First-principles data

We ran DFT (PBEsol) on La₂Mn₄AlGa₃C₂ [I4mm] and found that its density of states within about 0.4 eV of the Fermi level is 0.602 states/eV per atom, its spin polarisation near the Fermi level is -22.42 %, its shear modulus (Hill average) is 104.1 GPa, its Young's modulus (Hill average) is 252.0 GPa, its highest zone-centre vibration of the computed cell is 633.5 cm⁻¹ and its largest spin moment on one atom is 0.842 μB.

When Sc₄MgZn₃Sn₄ [Imm2] is calculated with DFT (LDA), the density of states within about 0.4 eV of the Fermi level is 0.464 states/eV per atom.